Calculated properties

With DFT (r2SCAN), we obtain for the Al_As defect in BaTaRuAs2 [I-4m2, tetragonal] (1 in 10) a substitutional energy of 1.84 eV.